Calculated properties

* isolated C adatom on Au(111): DFT-PBEsol (remark: not checked against measurements) adatom binding energy relative to the free atom (negative = bound) -5.103 eV
* single Ti atom adsorbed on Ta(110) at a biaxial strain of −1.5%: RPBE (remark: the same calculation in r2SCAN+rVV10 missed its lab check on metal adatoms; functionals disagree on its spin) adatom binding energy relative to the free atom (negative = bound) -4.463 eV
* Al single adatom on one-layer WS2, 3% biaxial stretch: DFT-PBEsol (remark: the same calculation in r2SCAN+rVV10 missed its lab check on metal adatoms) adatom binding energy relative to the free atom (negative = bound) -1.560 eV
* single W atom adsorbed on Ir(111) at a biaxial strain of −1.5%: r2SCAN+rVV10 (remark: this method missed its lab check on metal adatoms) adatom binding energy relative to the free atom (negative = bound) -6.413 eV
* isolated V adatom on Ru(10-10): r2SCAN+rVV10 (remark: this method missed its lab check on metal adatoms; the slab's magnetism may be an artefact) adatom binding energy relative to the free atom (negative = bound) -5.077 eV
* one Mn adatom on strained Rh(111) (εxx = εyy = +1.5%): RPBE (remark: the same calculation in r2SCAN+rVV10 missed its lab check on metal adatoms) adatom binding energy relative to the free atom (negative = bound) -3.087 eV
* isolated Ga adatom on Cu(100): DFT-PBEsol (remark: the same calculation in r2SCAN+rVV10 missed its lab check on metal adatoms) adatom binding energy relative to the free atom (negative = bound) -3.463 eV
* single Ag atom adsorbed on Pt(111) at a biaxial strain of −3%: r2SCAN+rVV10 (remark: this method missed its lab check on metal adatoms; the program warned about an electronic state) adatom binding energy relative to the free atom (negative = bound) -2.949 eV
* single Co adatom on Ag-substituted Al(111) (Ag in 1/4 of the top layer): RPBE (remark: the same calculation in r2SCAN+rVV10 missed its lab check on metal adatoms; the adatom is metastable, as it's lower once it enters or rearranges the surface; functionals disagree on its spin; the added element's arrangement is assumed) adatom binding energy relative to the free atom (negative = bound) -3.051 eV
* a single Ga adatom on monolayer 1T-PtS2: DFT-PBEsol (remark: the same calculation in r2SCAN+rVV10 missed its lab check on metal adatoms) adatom binding energy relative to the free atom (negative = bound) -2.031 eV
* isolated Pb adatom on Pd(100): DFT-PBEsol (remark: the same calculation in r2SCAN+rVV10 missed its lab check on metal adatoms) adatom binding energy relative to the free atom (negative = bound) -5.280 eV
* single Ir atom adsorbed on Ag(111) at a biaxial strain of −3%: RPBE (remark: the same calculation in r2SCAN+rVV10 missed its lab check on metal adatoms; functionals disagree on its spin) adatom binding energy relative to the free atom (negative = bound) -2.596 eV
* one adsorbed F atom on the bare (110) surface of RuO2: RPBE (remark: not checked against measurements; the slab's magnetism may be an artefact) adatom binding energy relative to the free atom (negative = bound) -3.677 eV
* one adsorbed Pt atom on the bare (110) surface of RuAl: r2SCAN+rVV10 (remark: this method missed its lab check on metal adatoms; the program warned about an electronic state; the slab's magnetism may be an artefact) adatom binding energy relative to the free atom (negative = bound) -5.842 eV
* isolated F adatom on Nb(110): DFT-PBEsol (remark: not checked against measurements) adatom binding energy relative to the free atom (negative = bound) -5.984 eV
* a single Ta adatom on Co(0001) under 1.5% of biaxial compression: r2SCAN+rVV10 (remark: this method missed its lab check on metal adatoms) adatom binding energy relative to the free atom (negative = bound) -6.566 eV
* single Pd atom on bare low-quartz SiO2(0001) whose surface is closed by siloxane bridges: DFT-PBEsol (remark: the same calculation in r2SCAN+rVV10 missed its lab check on metal adatoms) adatom binding energy relative to the free atom (negative = bound) -0.511 eV
* a single Rh adatom on Fe(100): r2SCAN+rVV10 (remark: this method missed its lab check on metal adatoms) adatom binding energy relative to the free atom (negative = bound) -5.931 eV
* single Co adatom on Cu-substituted Mo(110) (Cu in 1/4 of the top layer): RPBE (remark: the same calculation in r2SCAN+rVV10 missed its lab check on metal adatoms; functionals disagree on its spin; the added element's arrangement is assumed) adatom binding energy relative to the free atom (negative = bound) -3.796 eV
* a single Y adatom on bare InP(110): HSE06+D3(BJ)//r2SCAN+rVV10 (remark: the same calculation in r2SCAN+rVV10 missed its lab check on metal adatoms; the adatom is metastable, as it's lower once it enters or rearranges the surface; it lies within the top layers, so is no ordinary adatom) adatom binding energy relative to the free atom (negative = bound) -4.847 eV
* lone gallium adatom on monolayer MoSe2: rev-vdW-DF2 (remark: the same calculation in r2SCAN+rVV10 missed its lab check on metal adatoms) adatom binding energy relative to the free atom (negative = bound) -1.224 eV
* single S adatom on monolayer h-BN: HSE06+D3(BJ)//r2SCAN+rVV10 (remark: not checked against measurements) adatom binding energy relative to the free atom (negative = bound) -0.789 eV
* one adsorbed Nb atom on the bare (10-10) surface of GaN: HSE06+D3(BJ)//r2SCAN+rVV10 (remark: the same calculation in r2SCAN+rVV10 missed its lab check on metal adatoms; the adatom is metastable, as it's lower once it enters or rearranges the surface) adatom binding energy relative to the free atom (negative = bound) -4.667 eV
* isolated Fe adatom on W(110): DFT-PBEsol (remark: the same calculation in r2SCAN+rVV10 missed its lab check on metal adatoms) adatom binding energy relative to the free atom (negative = bound) -5.215 eV
* lone gallium adatom on otherwise adsorbate-free β-Mo2N(001): rev-vdW-DF2 (remark: the same calculation in r2SCAN+rVV10 missed its lab check on metal adatoms) adatom binding energy relative to the free atom (negative = bound) -3.425 eV
* adsorbed H monomer on clean ZrO2(-111) (monoclinic phase): HSE06+D3(BJ)//r2SCAN+rVV10 (remark: not checked against measurements) adatom binding energy relative to the free atom (negative = bound) -1.066 eV
* a single Ta adatom on monolayer WSe2: r2SCAN+rVV10 (remark: this method missed its lab check on metal adatoms; the adatom is metastable, as it's lower once it enters or rearranges the surface) adatom binding energy relative to the free atom (negative = bound) -1.984 eV
* one adsorbed Sb atom on the bare (110) surface of InAs: rev-vdW-DF2 (remark: not checked against measurements) adatom binding energy relative to the free atom (negative = bound) -2.046 eV
* single C adatom on bare CoSi2(111), ending in a Si-Co-Si trilayer: r2SCAN+rVV10 (remark: not checked against measurements) adatom binding energy relative to the free atom (negative = bound) -6.172 eV
* individual Pd adatom on the (2×1) reconstruction of Si(100) with all dimer atoms singly H-terminated: HSE06+D3(BJ)//r2SCAN+rVV10 (remark: the same calculation in r2SCAN+rVV10 missed its lab check on metal adatoms; the adatom is metastable, as it's lower once it enters or rearranges the surface) adatom binding energy relative to the free atom (negative = bound) -3.072 eV
* one adsorbed Hf atom on the bare (100) surface of TaC: rev-vdW-DF2 (remark: the same calculation in r2SCAN+rVV10 missed its lab check on metal adatoms) adatom binding energy relative to the free atom (negative = bound) -4.687 eV
* isolated Ge adatom on TiN(111) with O adsorbed at full coverage on the would-be N sites of the next layer: r2SCAN+rVV10 (remark: not checked against measurements; an idealized termination) adatom binding energy relative to the free atom (negative = bound) -2.996 eV